We ran r²SCAN on CsRbTc$_2$O$_8$ (No. 166) and found that its distance between the nearest technetium and oxygen atoms is 1.71 angstrom, its distance between the nearest rubidium and oxygen atoms is 2.85 angstrom and its distance between the nearest cesium and oxygen atoms is 3.41 angstrom.
When CsNa$_2$Tl$_3$Cl$_6$ (No. 12) is calculated with r2SCAN+rVV10, the distance between the nearest sodium and chlorine atoms is 2.69 angstrom, the distance between the nearest thallium and chlorine atoms is 2.89 angstrom and the distance between the nearest cesium and chlorine atoms is 3.27 angstrom.
We ran r²SCAN on Y$_4$CuZn$_3$ (No. 123) and found that its distance between the nearest yttrium and copper atoms is 3.02 angstrom and its distance between the nearest yttrium and zinc atoms is 3.07 angstrom.
When Th2In (I4/mcm) is calculated with r²SCAN, the first-neighbor distance r(In–In) is 3.01 angstrom and the distance between the nearest thorium and indium atoms is 3.33 angstrom.
We ran r²SCAN on ScMgRuCu (F-43m) and found that its distance between the nearest magnesium and ruthenium atoms is 2.73 angstrom, its distance between the nearest scandium and copper atoms is 2.73 angstrom and its distance between the nearest scandium and ruthenium atoms is 2.73 angstrom.
We ran r2SCAN+rVV10 on C$_{30}$H$_{28}$S$_2$ (No. 2) and found that its distance between the nearest carbon and hydrogen atoms is 1.08 angstrom, its first-neighbor distance r(C–C) is 1.21 angstrom and its distance between the nearest carbon and sulfur atoms is 1.72 angstrom.
We ran r²SCAN on Sc$_2$CoIr (No. 123) and found that its distance between the nearest scandium and cobalt atoms is 2.76 angstrom and its distance between the nearest scandium and iridium atoms is 2.76 angstrom.
When BaAl$_2$GeS$_6$ (No. 1) is calculated with r²SCAN, the distance between the nearest germanium and sulfur atoms is 2.21 angstrom, the distance between the nearest aluminum and sulfur atoms is 2.22 angstrom and the distance between the nearest barium and sulfur atoms is 3.44 angstrom.
When CaPt$_2$In (No. 194) is calculated with r²SCAN, the distance between the nearest platinum and indium atoms is 2.75 angstrom and the distance between the nearest calcium and platinum atoms is 3.02 angstrom.
When MgCr2(PO4)2 (P-1) is calculated with r2SCAN+U, the distance between the nearest phosphorus and oxygen atoms is 1.49 angstrom, the distance between the nearest chromium and oxygen atoms is 1.96 angstrom and the distance between the nearest magnesium and oxygen atoms is 1.96 angstrom.
When Mg$_2$PtZn$_6$ (No. 164) is calculated with r²SCAN, the first-neighbor distance r(Zn–Zn) is 2.50 angstrom, the distance between the nearest platinum and zinc atoms is 2.60 angstrom and the distance between the nearest magnesium and platinum atoms is 2.99 angstrom.
When Ca$_2$Zn$_7$Ga (No. 115) is calculated with r²SCAN, the first-neighbor distance r(Zn–Zn) is 2.46 angstrom, the distance between the nearest zinc and gallium atoms is 2.54 angstrom and the distance between the nearest calcium and zinc atoms is 3.19 angstrom.
When CsCuSnF$_6$ (No. 149) is calculated with r²SCAN, the distance between the nearest tin and fluorine atoms is 1.98 angstrom, the distance between the nearest copper and fluorine atoms is 2.24 angstrom and the distance between the nearest cesium and fluorine atoms is 3.00 angstrom.
We ran r2SCAN+U on Ag$_2$MnPdCl$_6$ (No. 146) and found that its distance between the nearest manganese and chlorine atoms is 2.51 angstrom, its distance between the nearest palladium and chlorine atoms is 2.53 angstrom and its distance between the nearest silver and chlorine atoms is 2.60 angstrom.
We ran r2SCAN+rVV10 on Ca2PbSnTe4 (P4/mmm) and found that its distance between the nearest tin and tellurium atoms is 3.16 angstrom, its distance between the nearest calcium and tellurium atoms is 3.19 angstrom and its distance between the nearest lead and tellurium atoms is 3.19 angstrom.
When Y$_2$Co$_3$NiGe$_4$ (No. 115) is calculated with r²SCAN, the distance between the nearest cobalt and germanium atoms is 2.31 angstrom, the distance between the nearest nickel and germanium atoms is 2.38 angstrom and the distance between the nearest yttrium and germanium atoms is 3.09 angstrom.
We ran r²SCAN on KNpMoO$_6$ (No. 163) and found that its distance between the nearest molybdenum and oxygen atoms is 1.95 angstrom, its distance between the nearest neptunium and oxygen atoms is 2.09 angstrom and its distance between the nearest potassium and oxygen atoms is 2.76 angstrom.
We ran r²SCAN on Y$_6$PdAg$_5$ (No. 65) and found that its distance between the nearest yttrium and palladium atoms is 3.06 angstrom and its distance between the nearest yttrium and silver atoms is 3.09 angstrom.
We ran r²SCAN on TaCo$_4$Ga$_3$ (No. 139) and found that its distance between the nearest cobalt and gallium atoms is 2.50 angstrom and its distance between the nearest tantalum and cobalt atoms is 2.54 angstrom.
We ran r²SCAN on CaIr$_2$Ga$_9$ (No. 191) and found that its distance between the nearest iridium and gallium atoms is 2.35 angstrom and its distance between the nearest calcium and gallium atoms is 3.40 angstrom.
When PaNiBN (No. 129) is calculated with r²SCAN, the distance between the nearest boron and nitrogen atoms is 1.52 angstrom, the distance between the nearest nickel and boron atoms is 2.12 angstrom and the distance between the nearest protactinium and nitrogen atoms is 2.37 angstrom.
When CaPd$_2$Ga$_2$ (No. 129) is calculated with r²SCAN, the distance between the nearest palladium and gallium atoms is 2.50 angstrom and the distance between the nearest calcium and palladium atoms is 3.17 angstrom.
We ran r²SCAN on Rb$_3$BaAc$_2$O$_6$ (No. 12) and found that its distance between the nearest actinium and oxygen atoms is 2.50 angstrom, its distance between the nearest barium and oxygen atoms is 2.71 angstrom and its distance between the nearest rubidium and oxygen atoms is 2.91 angstrom.
We ran r²SCAN on cubic perovskite BaGeO$_3$ and found that its distance between the nearest germanium and oxygen atoms is 1.96 angstrom and its distance between the nearest barium and oxygen atoms is 2.77 angstrom.